| Compound | Symmetry | Method | Distance between the nearest hydrogen and oxygen atoms [Å] | Distance between the nearest nitrogen and hydrogen atoms [Å] | Distance between the nearest hydrogen and carbon atoms [Å] | Distance between the nearest carbon and oxygen atoms [Å] | Closest C–C contact distance [Å] | Distance between the nearest phosphorus and oxygen atoms [Å] |
|---|---|---|---|---|---|---|---|---|
| C16H22N2O20P4Zn3 | P-1, no. 2 | r²SCAN+rVV10 | 0.97 | 1.04 | 1.08 | 1.24 | 1.38 | 1.50 |